DFT results

amorphous multicomponent oxide with In, Ga and Zn cations in a mole ratio of 3:1:2, In atom (bonded to 6 O at 2.07 to 2.36 Å), pristine structure from quench run 4 / HSE06 on r2SCAN geometries (remark: such values missed their lab check, which had only other elements; a learned potential made the glass) / QCC C_Q for In-115: -225 MHz
antipolar o-Hf0.5Zr0.5O2 (Pbca) with 3.12% anion-site N doping compensated by V_O on 1.56% of O sites, unstressed, disorder represented by a single Hf16Zr16O61N2 quasirandom cell / r²SCAN (remark: not checked against measurements) / shortest axis of the pseudocubic unit cell: 5.033 Å / second-longest pseudocubic lattice parameter: 5.099 Å / length of the longest pseudocubic cell edge: 5.247 Å
loss of one Cl atom from adsorbed Al(CH3)Cl2 to the Ni(111) surface, leaving Al(CH3)Cl* and Cl* / r2SCAN+rVV10//rev-vdW-DF2 (remark: this method puts whole depositions too far uphill; a bond is so stretched that an adsorbate may be little more than its pieces) / reaction energy at infinite separation of the adsorbed species: -0.16 eV
reaction Ir(MeCp)(cod)* + H* → Ir(cod)* + MeCpH* on Ir(111), MeCpH: 1-methylcyclopentadiene, cod: 1,5-cyclooctadiene / optB88-vdW//rev-vdW-DF2 (remark: this method puts whole depositions too far uphill) / reaction energy at infinite separation of the adsorbed species: -2.43 eV
the reaction SiBr4* → SiBr3* + Br* on Si-terminated TiSi(210) (axes b < c < a) / rev-vdW-DF2 (remark: not checked against measurements) / reaction energy at infinite separation of the adsorbed species: -2.02 eV
clean W(110), surface W atom (bonded to 10 W, and to Al of the adsorbate; level with the adsorbate-free surface's top heavy atom; one of 2 alike) beside reacted AlCl3 (split into AlCl (on W) and 2 × Cl (on W)), adsorbed at a surface density of 0.88 × 10¹⁴ per cm² / r2SCAN on r2SCAN+rVV10 geometries (remark: other products may be lower) / ground-state partial charge on W from Bader analysis: -0.43 e / final-state Bader charge of W, including the core-hole charge: -1.06 e / full span of initial-state W 4f7/2 XPS shifts within the set of like atoms (highest − lowest): 0.30 eV
Cu2O(100) with 5.6 bridging OH per 100 Å² (model for the native oxide on copper), full inhibitor layer of butanal (bound by butanal → C4H8O*), surface cell area 1.43 nm², 5.6 molecules nm⁻² / rev-vdW-DF2//r2SCAN+rVV10 (remark: r2SCAN+rVV10 missed its lab check on layers' densities and losses; sensitive to the site; this layer may not form) / mean ΔE_rxn per molecule: -0.30 eV / re-adsorption reaction energy of the least strongly bound molecule: 0.33 eV
polar orthorhombic (Pca21) HfO2, (001) film at +1% biaxial strain, single domain, axis 1 the long one and 3 along the polarization as counted from fluorite / r²SCAN (remark: not checked against measurements) / piezoelectric modulus e33: -1.62 C m⁻² / piezoelectric modulus e31: -2.45 C m⁻² / piezoelectric modulus e32: -1.59 C m⁻² / piezoelectric modulus e15: -0.45 C m⁻² / piezoelectric modulus e24: 0.54 C m⁻²
2H-WS2 [P63/mmc], Bi on W's site, with the pure elements as reservoirs / HSE (remark: not converged with the cell's size; a lower state may be missing; a hybrid suits this metal reservoir poorly; not checked against measurements) / formation energy for EF in the middle of the band gap: 6.25 eV / lowest-formation-energy charge state at midgap: -1 e / formation energy in the -1 charge state with the Fermi level at the valence band maximum: 7.05 eV
Al(CH3)3Br* → Al(CH3)2Br* + CH3* on Mo(110) / harmonic transition-state theory on RPBE//rev-vdW-DF2 (remark: an adsorbate has partly split; a pose with a barely broken bond is lower; the path may rise further; only an estimate, as no saddle converged; a reactant or product has no intact minimum; further bonds break past the saddle) / log₁₀ of the forward rate constant kf (s⁻¹) at 200 °C: 8.0 / log₁₀ of the forward rate constant kf (s⁻¹) at 300 °C: 8.6 / log₁₀ of the forward rate constant kf (s⁻¹) at 400 °C: 9.1
gaseous Ni(OAc)2, name: bis(acetato)nickel / r2SCAN-D4//ωB97X-D3(BJ) (remark: not checked against measurements) / anion vertical electron detachment energy (VEDE): 1.90 eV
the gas-phase reaction H2O + Si(OH)3(Si(OH)3) → SiH(OH)3 + Si(OH)4, second reactant: a molecular model of an oxygen vacancy, which is an Si-Si bond; surface modeled: silica / ωB97M-V//ωB97X-D3(BJ) (remark: not checked against measurements) / singlet TS enthalpy relative to isolated reactants (T = 298 K): 114.8 kJ mol⁻¹
amorphous Al2O3 with 7.2 OH/nm², Mo(CO)6 adsorbed on a full inhibitor layer of benzenethiol (bound by PhSH + OH* → C6H5S* + H2O; 2.7 per nm²), supercell area of 1.11 nm² / transition-state theory on r2SCAN+rVV10 (remark: not checked against measurements; one patch of a glass that a learned potential made; the slab has a lower form; with estimated vibrations) / activation energy for molecular desorption from the Arrhenius equation at 250 °C: 0.76 eV / log10(A_des / s⁻¹) for molecular desorption at 250 °C: 16.4 / log10 of the molecular desorption rate constant in s⁻¹ at 150 °C: 7.4 / log10 of the molecular desorption rate constant in s⁻¹ at 250 °C: 9.1 / log10 of the molecular desorption rate constant in s⁻¹ at 350 °C: 10.3
gas-phase dissociative ionization e⁻ + Zr(NH2)(NMe2) → Zr(NMe2)⁺ (rearranged) + NH2 + 2 e⁻ / PBE0-D3(BJ)//ωB97X-D3(BJ) (remark: not checked against measurements; a ground state's spin is unsure) / thermochemical threshold Eth(0 K): 9.83 eV
single gas-phase pair of neutral Ca and Zr atoms, energies in the center-of-mass system, classical scattering by the repulsive branch of the lowest state identified / scalar-relativistic ωB97M-V (remark: not checked against measurements) / diffusion cross section at 100 eV: 4.19 Å² / diffusion cross section at 300 eV: 2.52 Å² / diffusion cross section at 1000 eV: 1.29 Å² / diffusion cross section at 3000 eV: 0.621 Å²
N on O's site in a stack of orthorhombic Hf0.5Zr0.5O2 between W(001) electrodes with 6.0 more O per nm², d = 1.3 Å from the electrode's outermost plane, interface 2, 1 Hf + 2 W coordination, 7.5×10¹³ cm^-2 / GGA-PBEsol (remark: one site in one model) / ΔN_Bader of the electrode due to the defect (positive for electrons gained): -0.19 / Bader charge of the N atom: -1.41 e
fluorinated monoclinic HfO2(-111), with 18.3 F per nm², reaction Hf* + 4 F* + 3 Zn(C2H5)2(g) → Hf vacancy + HfF(C2H5)3(g) + 3 ZnF(C2H5)(g) at a top Hf atom (originally bonded to already come out onto the surface, 6.3 Å from its site, and has 6 F), in a rebuilt form of the surface, 1.31 nm² cell / r2SCAN+rVV10 (remark: this method missed its lab check on which materials etch; the surface has many rebuilt forms, and lower ones may exist; the surface is metastable, as it has a lower form) / overall reaction energy per removed atom: 6.37 eV
the reaction Ir(CH2CHCH2)(CO)3* → Ir(CH2CHCH2)(CO)2* + CO* on Si-terminated IrSi(011) (axes b < a < c) / harmonic transition-state theory on r2SCAN+rVV10//rev-vdW-DF2 (remark: the same calculation in rev-vdW-DF2 missed its lab check on barriers) / log₁₀ of the forward rate constant kf (s⁻¹) at 200 °C: 10.8 / log₁₀ of the forward rate constant kf (s⁻¹) at 300 °C: 11.4 / log₁₀ of the forward rate constant kf (s⁻¹) at 400 °C: 11.8 / log10 of the site-normalized backward rate constant in s⁻¹ at unit coverages, 300 °C: 5.1 / log10 of the probability of reaction per surface impingement from the gas at 300 °C: 0.0
SiH3SiH2 adsorbed on the (010) surface of NiSi with mixed Ni/Si termination (lattice parameters b < a < c) / rev-vdW-DF2 (remark: an adsorbate has partly split) / shortest Si-Ni distance (adsorbate Si, surface Ni): 2.27 Å / d_min(Si_ads-Si_surf): 2.28 Å / shortest H-Ni distance (adsorbate H, surface Ni): 1.64 Å / max. Si-H bond length (adsorbate): 1.68 Å / Si-Si bond length of the adsorbed species: 2.77 Å
gaseous Ti(tBu)4 / PBE0-D3(BJ) / permanent dipole moment: 0.00 D / E_HOMO: -6.43 eV / calculated HOMO-LUMO separation: 5.25 eV / E_ZPVE: 1265.8 kJ mol⁻¹ / standard molar entropy at 298 K: 671 J/(mol K) / ω of the strongest IR band (harmonic): 2990 cm^-1
amorphous multicomponent oxide with In, Ga and Zn cations in a mole ratio of 2:3:1, O atom (bonded to 2 In and 1 Ga at 1.84 to 2.11 Å), pristine structure from quench run 1 / r²SCAN (remark: such values missed their lab check; a learned potential made the glass) / nuclear quadrupole coupling constant C_Q of ¹⁷O: 5.65 MHz / electric-field-gradient (EFG) asymmetry η: 0.35
perovskite SrTiO3 with 1 Hf for Ti in 4 formula units, (001) film clamped to the lattice of SrVO3, space group P4, pseudocubic axes a ≤ b / DFT-LDA (remark: not checked against measurements; for one orientation of the dopants) / lattice constant a: 3.776 Å / lattice parameter b: 3.776 Å / unit cell parameter c: 4.039 Å / V/f.u.: 57.60 Å³ / mean octahedron–anion–octahedron bond angle: 165.0 °
bond scission in a free SeO(OH) molecule to form SeO and OH / r2SCAN-D4//ωB97X-D3(BJ) (remark: not checked against measurements) / BDE at 0 K: 2.53 eV
reaction CH2CH* → CH2C* + H* on Si-terminated ZrSi2(021) (axes c < a < b) / harmonic transition-state theory on rev-vdW-DF2 (remark: this method missed its lab check on barriers) / log₁₀ of the forward rate constant kf (s⁻¹) at 200 °C: 5.1 / log₁₀ of the forward rate constant kf (s⁻¹) at 300 °C: 6.5 / log₁₀ of the forward rate constant kf (s⁻¹) at 400 °C: 7.4 / log10 of the site-normalized backward rate constant in s⁻¹ at unit coverages, 300 °C: 7.9
titanium dioxide [P42/mnm, No. 136], cleavage along the (100) plane, rutile structure, cleaved between atomic layers 0.50 Å apart, both surfaces O-terminated / PBEsol on rescaled r2SCAN geometries (remark: not checked against measurements) / relaxed cleavage energy (sum over both faces, 1×1 cell): 1.641 J/m2 / unrelaxed cleavage energy (total for both faces): 3.24 J/m2 / peak cohesive stress in unrelaxed cleavage, approximated by the stress at r2SCAN's peak-stress opening: 25.7 GPa
shandite-type Ni3S2Sn2 [R-3m, No. 166], cell and coordinates from the r²SCAN meta-GGA / GGA-PBEsol / areal ballistic conductance for transport normal to the (0001) plane: 0.290 ×10¹⁵ S/m² / areal ballistic conductance for transport normal to the (10-10) plane: 0.401 ×10¹⁵ S/m² / areal ballistic conductance for transport normal to the (11-20) plane: 0.397 ×10¹⁵ S/m² / areal ballistic conductance for transport normal to the (10-11) plane: 0.384 ×10¹⁵ S/m²
the reaction CH3CH* → CH3C* + H* on Si-terminated C49-TiSi2(021) (axes a < c < b) / optB88-vdW//rev-vdW-DF2 (remark: not checked against measurements) / reaction energy at infinite separation of the adsorbed species: -0.23 eV
the gas-phase dissociation MoOCl → MoCl + O / CCSD(T)//ωB97X-D3(BJ) (remark: not checked against measurements; some of this molecule's thresholds have a large triples correction) / BDE at 0 K: 6.36 eV
aluminum nitride [P63mc, No. 186], ordered substitutional alloy with B occupying 1/2 of the Al sites, B4 parent lattice, cell formula AlBN2, cell symmetry P3m1, total charge 0, complete (0001) planes of B, [0001] tensile test under uniaxial stress conditions / HSE06 on r2SCAN geometries (remark: on a coarse k-mesh that may miss the band edges) / E_LUMO − E_HOMO at the r²SCAN σ_max (0 in case of carrier doping by the impurity): 3.58 eV
gas-phase dissociative electron attachment e⁻ + Ta(OMe)3 → Ta(OMe)2⁻ + OCH3 / B2GP-PLYP-D3(BJ)//ωB97X-D3(BJ) (remark: not checked against measurements; a ground state's spin is unsure; spin-contaminated) / thermochemical threshold Eth(0 K): 4.65 eV
gaseous SiHI2, name: diiodosilyl radical / B2GP-PLYP-D3(BJ)//ωB97X-D3(BJ) (remark: not checked against measurements) / VIE: 8.09 eV / electron affinity (vertical): 1.79 eV / EA_ad: 2.69 eV / anion vertical electron detachment energy (VEDE): 3.21 eV
amorphous InGaZnO4 (a-InGaZnO4), O atom (bonded to 1 In, 2 Ga and 1 Zn; 3.25 Å from the defect) at an O vacancy holding one H (charge +1; as H on metal; the missing O was bonded to 2 In and 1 Zn; nearest metals In at 2.1 Å, In at 2.1 Å, Zn at 2.3 Å, Ga at 2.9 Å and Zn at 3.1 Å) / HSE06 on r2SCAN geometries (remark: such values missed their lab check; a learned potential made the glass; the structure isn't a minimum in HSE06) / nuclear quadrupole coupling constant C_Q of ¹⁷O: -2.64 MHz